## intermetallic V2ZnHg3Ga2 (No. 69)
r2SCAN results
crystal density: 11.28 g/cm^3
average nearest-neighbor distance: 2.825 Å
cell length a: 7.968 Å
unit-cell parameter b: 8.014 Å
lattice constant c: 8.376 Å
Zn–neighbour distance averaged over the 12 closest atoms: 2.871 Å

## intermetallic Mn3Rh2Pt (No. 164)
PBEsol+DMFT results
largest lasting magnetic moment of any d shell in the paramagnetic regime: 3.858 μ_B
largest instantaneous d-shell magnetic moment: 3.974 μ_B

## intermetallic TiCu2Al (No. 225), Zr_Ti, 1 in 8
LDA results
electronic DOS in a window of about ±0.4 eV centered on the Fermi energy: 0.439 states/eV per atom

## MnC4N6 (No. 136)
HSEsol results
remark: not the ground state
B_0: 32 GPa